First-principles data

Ru7IrO16 (Immm) by hybrid DFT (HSE06) => calculated band-gap energy 0.4 eV
TaAg₂LaBa₂O₈ (P4/mmm) by DFT (r2SCAN) => EFG Vzz (La) -1.94 ×10²¹ V/m², lanthanum electric field gradient (EFG) asymmetry parameter 0.00, La quadrupolar coupling constant CQ (absolute value) 9.65 MHz, max. NQR freq. (La) 2.07 MHz, EFG Vzz (Ta) -53.3 ×10²¹ V/m², tantalum electric field gradient (EFG) asymmetry parameter 0.00